First-principles data

- amorphous InGaZnO4 of low density (5.24 g/cm³), O atom (neighbours Ga at 1.81 Å (which has 4 O), Zn at 1.93 Å (5 O), In at 2.20 Å (4 O); 2.78 Å from the defect) at interstitial H (charge -1; as H on metal; nearest metals In at 1.8 Å, In at 2.8 Å, Ga at 3.0 Å, Zn at 3.2 Å and In at 3.3 Å): r²SCAN (remark: such values missed their lab check; a learned potential made the glass; usually not the lowest form at this charge; includes a lasting rearrangement of the glass) ¹⁷O quadrupolar coupling constant C_Q 4.27 MHz, EFG asymmetry parameter η 0.78